BeSe (No. 216), tensile axis ∥ [110], all other σ_ij = 0; r2SCAN; shortest Be-Se distance (among the unstrained crystal's neighbours, at the highest stress): 2.19 Å; longest Be-Se distance (among the unstrained crystal's neighbours, at the highest stress): 2.54 Å